At the LDA on r²SCAN+rVV10 geometries level, a free-standing (011) film of 5 cation layers cut from polar orthorhombic (Pmn21) HfO2 (indexed on a 3.4 × 5.1 × 3.8 Å cell, bare, faces named by its polarization as cut) (remark: not checked against measurements; the film left that phase as it relaxed, and what it became depends on the search) shows a surface excess energy per unit area relative to the parent crystal, averaged over both sides of 1.136 J m-2, an E − E(bulk monoclinic P21/c) of 409.1 meV per cation and a ΔE$_{vac}$ (P+ surface minus P− surface) of 0.00 eV.
According to one-shot HSE06 on r²SCAN+rVV10 orbitals and geometries, a free-standing (011) film of 4 cation layers cut from polar orthorhombic (Pca21) Hf0.5Zr0.5O2 (polar axis c, Hf and Zr in alternate planes, 1×2 cell, with 1 × (O²⁻ added on the positive face and O²⁻ taken off on the negative face) per 75 Å² cell, faces named by its polarization as cut) (remark: not checked against measurements; the film left that phase as it relaxed, and what it became depends on the search) has a surface excess energy per unit area relative to the parent crystal, averaged over both sides of 1.350 J m-2, an E − E(bulk monoclinic P21/c) of 855.8 meV per cation and a total-energy difference from the pristine slab per charge pair introduced at the surfaces (negative = stabilizing) of -2.764 eV.
At the one-shot HSE06 on r²SCAN+rVV10 orbitals and geometries level, an isolated slab with 6 metal-atom layers built from bulk ferroelectric Pca21 ZrO$_2$ in the (001) orientation (bulk P ∥ c, 1×2 cell, 3 × [OH⁻(ads) on the +P face, H⁺(ads) on the −P face] per 53 Å² cell) (remark: not checked against measurements; includes the effect of the field from its faces' net charge) shows a surface excess energy per unit area relative to the parent crystal and gaseous H$_2$O at 0 K, averaged over both sides of 0.746 J m-2 and a relative energy (references: bulk monoclinic P21/c and free H$_2$O, 0 K) of 269.6 meV per cation.